Simulation summary

[HSE06] cubic antiperovskite K₃OI, at 2 GPa: computed E_g^dir = 2.562 eV
[PBE] Li4HCl3 (Pm-3m) (remark: doubtful: the cell and its end members may not have kept one structure): mixing energy relative to LiCl and LiH in the Fm3̄m structure = 75.17 meV/atom
[PET-OMAD-S (machine-learned potential)] PdAuGaSb (P3m1): bulk elastic modulus = 106 GPa
[GLLB-SC] stishovite (silica) (No. 136): conduction-band effective mass = 0.45 m₀; vs measured: SiO2 (amorphous): electron mass 0.5 m_e (film, tunnelling effective mass, thermally grown thin oxide, Fowler-Nordheim tunnelling)
[PBE] 3C-silicon carbide, [001], [110] shear strain component = +3.6%: hole conductivity effective mass (directional harmonic mean) = 0.517 m₀; vs measured: unstrained SiC (3C, F-43m): hole mass 0.45 m_e
[PBEsol on HSE06 bands + spin-orbit coupling] ordered Mg₀.₅Zn₀.₅O (No. 166): one-third of the trace of the electron mobility tensor at room temperature = 231.3 cm2/V·s, in-plane (basal) electron mobility at room temperature = 220.0 cm2/V·s, electron mobility μ_e in the c direction at room temperature = 253.9 cm2/V·s, electron mobility μ_n (avg. in strained plane, T = 300 K) = 220.0 cm2/V·s, μ_e at room temperature (⊥ strained plane) = 253.9 cm2/V·s
[PET-OMAD-S+D3(BJ) (machine-learned potential)] NaMgAs (No. 129): ΔE_f = -0.64 eV per atom
[PBE] BP (Fm-3m): ΔE_f = 0.64 eV per atom; vs measured: BP (cubic, F-43m): formation enthalpy -29 kcal/mol (295 K, from violet phosphorus)